1. niobium diboride (NbB2) [P6/mmm], H interstitial defect, energetically preferred site, H with 1 neighboring B: r²SCAN (remark: the real crystal is probably full of vacancies, unlike this ideal one) lowest of the three local vibrational mode energies of H (host atoms fixed) 120 meV, second-lowest of the three local vibrational mode energies of H (host atoms fixed) 171 meV, energy of the highest of the three local vibrational modes of H in a frozen host lattice 171 meV